DFT results

At the r²SCAN level, TaCu2Al (space group P4/mmm, no. 123) (on the lattice of TaRh2Al) (remark: doubtful) shows an average Fermi velocity of 6.346 10⁵ m/s.
According to optB88-vdW, CsCl-type RhMg (space group Pm-3m, no. 221) has an average Fermi velocity of 5.663 10⁵ m/s.
At the WC level, TiZn (space group P4/nmm, no. 129) (on the lattice of TiAg) (remark: doubtful) shows an average Fermi velocity of 2.712 10⁵ m/s.
At the r2SCAN+rVV10 level, CaYIr2 (space group P4/mmm, no. 123) (remark: doubtful) shows an average Fermi velocity of 7.166 10⁵ m/s.
At the LDA level, ScInSnAl (space group Pmmm) (remark: doubtful) shows an average Fermi velocity of 5.905 10⁵ m/s.
At the PBEsol level, Ba2SrSc (space group P4mm, no. 99) (remark: doubtful) shows an average Fermi velocity of 1.971 10⁵ m/s.
According to PBEsol, L12 PtPd3 (space group Pm-3m, no. 221) (remark: doubtful) has an average Fermi velocity of 2.616 10⁵ m/s.
According to PBEsol, In3Sn (space group Pm-3m, no. 221) has an average Fermi velocity of 9.820 10⁵ m/s.
At the PBEsol level, AgCu2Pt (space group I-4m2, no. 119) (remark: doubtful) shows an average Fermi velocity of 7.714 10⁵ m/s.
According to MS-PBEl, ZrZnAl2 (space group P4/mmm, no. 123) (on the lattice of ZrAuAl2) (remark: doubtful) has an average Fermi velocity of 8.018 10⁵ m/s.
According to PBEsol, TiNbAl2 (space group Fm-3m) has an average Fermi velocity of 3.297 10⁵ m/s.
At the PBEsol level, Sc2RhZn (space group P4/mmm, no. 123) (remark: doubtful) shows an average Fermi velocity of 3.777 10⁵ m/s.
At the WC level, Ba2AgGa (space group R3m, no. 160) (remark: doubtful) shows an average Fermi velocity of 2.911 10⁵ m/s.
According to WC, CdSnSe2 (space group P4/mmm, no. 123) (remark: doubtful) has an average Fermi velocity of 7.308 10⁵ m/s.
According to revTPSS, Mg2ZrIn (space group P4/mmm, no. 123) (remark: doubtful) has an average Fermi velocity of 4.153 10⁵ m/s.
According to SCAN, InAlSn2 (space group P4/mmm, no. 123) (remark: doubtful) has an average Fermi velocity of 11.24 10⁵ m/s.
At the LDA level, CuSe (space group Pmmn, no. 59) (remark: doubtful) shows an average Fermi velocity of 5.102 10⁵ m/s.
According to r2SCAN+D4, LaBr2 (space group R3m, no. 160) (+1.2% biaxial strain in the (0001) plane) has an average Fermi velocity of 1.020 10⁵ m/s, a strain energy per atom of 1.859 meV/atom and an average in-plane stress (σ_xx + σ_yy)/2 (tensile > 0) of 0.671 GPa.
According to optB88-vdW, 1T-SiTe2 (+1% uniaxial strain along [11-20]) has an average Fermi velocity of 4.547 10⁵ m/s, a strain energy per atom of 0.538 meV/atom and a uniaxial stress σ (positive in tension) of 0.445 GPa.
According to PBEsol, InSnSb (space group P3m1, no. 156) (-1.5% uniaxial strain along [0001]) (remark: doubtful) has an average Fermi velocity of 8.356 10⁵ m/s.
According to LDA (VWN), hcp Co (space group P63/mmc) (remark: doubtful) has an average Fermi velocity of 3.395 10⁵ m/s.
At the HSE06 level, Y2AuIn (space group P4/mmm) (remark: doubtful) shows an average Fermi velocity of 6.776 10⁵ m/s.
According to AM05, La2CoGa (space group R3m, no. 160) has an average Fermi velocity of 1.958 10⁵ m/s.
At the WC level, InGa (space group P4/mmm, no. 123) (remark: doubtful) shows an average Fermi velocity of 14.58 10⁵ m/s.
At the PBEsol level, Ti3Ge (space group Pm-3m, no. 221) (remark: doubtful) shows an average Fermi velocity of 2.211 10⁵ m/s.
At the r²SCAN level, ZnRh2In (space group Fm-3m, no. 225) (on the lattice of LiRh2In) (remark: doubtful) shows an average Fermi velocity of 7.116 10⁵ m/s.
According to r2SCAN+rVV10, L12 TiPt3 (space group Pm-3m, no. 221) has an average Fermi velocity of 2.701 10⁵ m/s.
According to PBEsol, SrPtSb2 (space group Cmmm, no. 65) (remark: doubtful) has an average Fermi velocity of 5.011 10⁵ m/s.
According to LAK, Hf3Ag (space group P4/mmm, no. 123) (remark: doubtful) has an average Fermi velocity of 2.480 10⁵ m/s.
At the r²SCAN level, YZrLi2 (space group Fm-3m) (on the lattice of YZrZn2) (remark: doubtful) shows an average Fermi velocity of 2.487 10⁵ m/s.
According to vdW-DF-cx, PtCoO2 delafossite (+2.4% biaxial strain in the (0001) plane) has an average Fermi velocity of 6.302 10⁵ m/s, a strain energy per atom of 15.06 meV/atom and an average in-plane stress (σ_xx + σ_yy)/2 (tensile > 0) of 9.802 GPa.
At the WC+SOC level, hcp Pt shows an average Fermi velocity of 3.505 10⁵ m/s.